GGA-PBEsol gives rhombohedral Mg-Cu-Zn-Ga compound Mg<sub>4</sub>CuZnGa<sub>2</sub> [R-3m, #166] a density of states within about 0.2 eV of the Fermi level of 0.333 states/eV per atom.

OFR2 predicts that hexagonal calcium palladium copper phosphide (Ca<sub>2</sub>PdCuP<sub>2</sub>) [P-6m2, #187] ((0001) in-plane biaxial strain of +2%, no out-of-plane cell relaxation) has a density of states within about 0.2 eV of the Fermi level of 0.284 states/eV per atom, an energy relative to the unstrained cell of 11.36 meV/atom and a mean in-plane stress, positive in tension of 4.949 GPa.

LDA (VWN) gives tetragonal Cu-Zn-In compound Cu<sub>5</sub>Zn<sub>4</sub>In [P4/mmm, #123] (+1.6% uniaxial deformation along [110]) a density of states within about 0.2 eV of the Fermi level of 0.235 states/eV per atom.

GGA-PBEsol gives trigonal Zn-Al compound Zn<sub>2</sub>Al<sub>3</sub> [P-3m1, #164] (cell parameters taken from Au<sub>2</sub>Al<sub>3</sub>) (remark: doubtful) a density of states within about 0.2 eV of the Fermi level of 0.444 states/eV per atom.

MS2 predicts that tetragonal TaSiC<sub>2</sub> [P-4m2, #115] (cell parameters taken from TiSiC<sub>2</sub>) has a density of states within about 0.2 eV of the Fermi level of 0.491 states/eV per atom and a mean Fermi velocity of 4.276 10⁵ m/s.

GGA-PBEsol gives NbRhCo4 [F-43m] (spins up-up-down-down) a density of states within about 0.2 eV of the Fermi level of 2.279 states/eV per atom and a largest spin moment on one atom of 0.000 μB.

OFR2 predicts that orthorhombic Co-Ni-Cu compound CoNiCu<sub>3</sub> [Imm2, #44] has a density of states within about 0.2 eV of the Fermi level of 0.699 states/eV per atom, a spin polarisation near the Fermi level of -46.00 % and a largest spin moment on one atom of 1.715 μB.

GGA-PBEsol predicts that cubic niobium aluminum fluoride (NbAlF<sub>3</sub>) [Pm-3m, #221] (cell parameters taken from NbGaF<sub>3</sub>) has a density of states within about 0.2 eV of the Fermi level of 1.175 states/eV per atom.

r²SCAN gives trigonal hafnium tantalum gallium carbide (HfTaGaC) [P-3m1, #164] a density of states within about 0.2 eV of the Fermi level of 0.279 states/eV per atom.

BEEF-vdW gives rhombohedral aluminum molybdenum carbide (Al<sub>3</sub>MoC<sub>4</sub>) [R-3m, #166] (cell parameters taken from Ti<sub>3</sub>MoC<sub>4</sub>) a density of states within about 0.2 eV of the Fermi level of 0.421 states/eV per atom.

MS-B86bl predicts that orthorhombic tantalum nickel silicide (TaNiSi<sub>2</sub>) [Cmcm, #63] (remark: doubtful: it relaxed to a cell whose proportions differ from the given one's by over 8%) has a density of states within about 0.2 eV of the Fermi level of 0.430 states/eV per atom.

GGA-PBEsol predicts that zeta-Ta4C3 [R-3m] has a density of states within about 0.2 eV of the Fermi level of 0.229 states/eV per atom, a shear modulus (Hill average) of 183.2 GPa, a Young's modulus (Hill average) of 457.7 GPa, an elastic constant C11 of 575.9 GPa, an elastic constant C12 of 167.7 GPa and an elastic constant C13 of 175.8 GPa.

HSE predicts that cubic Ca-Rh compound Ca<sub>2</sub>Rh [Fm-3m, #225] has a density of states within about 0.2 eV of the Fermi level of 0.621 states/eV per atom and a mean Fermi velocity of 5.125 10⁵ m/s.

r2SCAN+D3(BJ) gives monoclinic ReHf<sub>2</sub>S<sub>3</sub>Se<sub>3</sub> [Cm, #8] ((001) plane strained biaxially by +0.5%) a density of states within about 0.2 eV of the Fermi level of 0.166 states/eV per atom, an energy relative to the unstrained cell of 0.339 meV/atom and a mean in-plane stress, positive in tension of 0.510 GPa.

LDA predicts that orthorhombic strontium chromium oxide (Sr<sub>2</sub>Cr<sub>2</sub>O<sub>5</sub>) [Pmmm, #47] (ferromagnetically ordered) (remark: doubtful) has a density of states within about 0.2 eV of the Fermi level of 0.689 states/eV per atom, a spin polarisation near the Fermi level of 64.38 % and a largest spin moment on one atom of 2.212 μB.

HISS gives Ta3Nb7 [C2/m] a density of states within about 0.2 eV of the Fermi level of 1.181 states/eV per atom.

LAK gives tetragonal hafnium vanadium silicide (HfVSi) [P4/nmm, #129] a density of states within about 0.2 eV of the Fermi level of 0.384 states/eV per atom.

WC predicts that Ba2Pd4AuBi3 [P-4m2] has a density of states within about 0.2 eV of the Fermi level of 0.497 states/eV per atom.

LDA predicts that tetragonal Al-Mo-Ru compound Al<sub>3</sub>MoRu<sub>2</sub> [P4/mmm, #123] (cell parameters taken from Ti<sub>3</sub>MoRu<sub>2</sub>) has a density of states within about 0.2 eV of the Fermi level of 0.781 states/eV per atom.

r²SCAN predicts that L12 TiCo3 [Pm-3m] (-3% biaxial strain in the (110) plane) (remark: doubtful) has a density of states within about 0.2 eV of the Fermi level of 0.820 states/eV per atom, a mean Fermi velocity of 2.858 10⁵ m/s, a spin polarisation near the Fermi level of -91.28 %, a largest spin moment on one atom of 1.327 μB, an energy relative to the unstrained cell of 27.04 meV/atom and a mean in-plane stress, positive in tension of -12.59 GPa.

GGA-PBEsol predicts that cubic barium lanthanum cobalt oxide (Ba<sub>2</sub>LaCoO<sub>6</sub>) [Fm-3m, #225] ((001) plane strained biaxially by +1%) has a density of states within about 0.2 eV of the Fermi level of 0.545 states/eV per atom, a spin polarisation near the Fermi level of -99.14 %, a largest spin moment on one atom of 1.372 μB, an energy relative to the unstrained cell of 2.378 meV/atom and a mean in-plane stress, positive in tension of 2.757 GPa.

r²SCAN predicts that rhombohedral Sc-Co-Ni-Zn compound Sc<sub>4</sub>Co<sub>2</sub>NiZn [R-3m, #166] (+1.5% uniaxial deformation along [1-100]) has a density of states within about 0.2 eV of the Fermi level of 0.665 states/eV per atom, an energy relative to the unstrained cell of 1.357 meV/atom and a uniaxial stress, positive in tension of 1.861 GPa.

rev-vdW-DF2 predicts that monoclinic Fe-Pd compound Fe<sub>3</sub>Pd [P2/m, #10] has a density of states within about 0.2 eV of the Fermi level of 0.797 states/eV per atom, a mean Fermi velocity of 3.285 10⁵ m/s, a spin polarisation near the Fermi level of -56.39 % and a largest spin moment on one atom of 2.678 μB.

GFN1-xTB (tight binding) predicts that monoclinic Ge<sub>3</sub>Si<sub>2</sub>C [Cm, #8] (at 3 GPa) has a density of states within about 0.2 eV of the Fermi level of 0.044 states/eV per atom.